DFT results

* Be2GeSiAs4 (space group I-4, no. 82), Be vacancy, site at 0 0 0, multiplicity 2, Wyckoff letter a: r2SCAN with HSE06 band edges (remark: further charges may be stable) transition level ε(2−/−) measured from the VBM 0.72 eV, transition level ε(2−/−) measured down from the CBM 0.53 eV